Simulation summary

| Crystal | System | Method | Remark | Bader charge on O in the ground state [e] | Bader charge on O in the core-hole state, including the charge of the hole [e] | Gain in QTAIM electron population of the adsorbate due to the core hole (exaggerates the charge transfer) |
|---|---|---|---|---|---|---|
| α-cristobalite SiO2(101) with 4.9 Q³ silanols/nm² | O atom (in a molecule with no bond to the surface; bonded to H and C; accepting 2 H bonds from O, donating an H bond to O) of intact adsorbed tBuOH, adsorbed at a surface density of 0.61 × 10¹⁴ per cm² | r2SCAN on r2SCAN+rVV10 geometries | - | -1.24 | -0.76 | 0.13 |
| OH-terminated m-HfO2(001) (7.6 bridging OH nm⁻²) | O atom (in MoO2; bonded to Mo) of the adsorbed product of the step O-H* + O-MoO2Cl* → (O)2MoO2* + HCl (earlier: MoO2Cl2 binds at O-H and loses Cl as HCl), adsorbed at a surface density of 0.95 × 10¹⁴ per cm² | r2SCAN on r2SCAN+rVV10 geometries | the product may have lower forms | -0.80 | -0.50 | 0.51 |